Simulation summary

We ran DFT-PBEsol on ordered CsZnSb<sub>0.5</sub>P<sub>0.5</sub> (P-6m2) and found that its C44 is 13.69 GPa, its Voigt-Reuss-Hill Poisson ratio ν<sub>VRH</sub> is 0.244, its speed of sound (longitudinal, polycrystalline) is 3.406 km s⁻¹, its polycrystalline shear wave velocity is 1.983 km s⁻¹ and its θ<sub>D</sub> from elastic constants is 207.2 K.
We ran PET-OMat-S (machine-learned potential) on Cd6S5Te (R3) and found that its C44 is 13.98 GPa, its Voigt-Reuss-Hill Poisson ratio ν<sub>VRH</sub> is 0.352, its speed of sound (longitudinal, polycrystalline) is 3.829 km s⁻¹, its polycrystalline shear wave velocity is 1.831 km s⁻¹ and its θ<sub>D</sub> from elastic constants is 202.7 K.